Calculated properties

compound  symmetry  method  remark  enthalpy of formation [eV atom⁻¹]
monoclinic CuV$_2$Se$_4$  C2/m  MACE-MPA-0 (machine-learned potential)  -  -0.58
trigonal Zr$_2$Sn$_3$S$_6$Se$_4$  P3m1  DFT-LDA  doubtful: it includes the strain energy of another functional's geometry  -0.87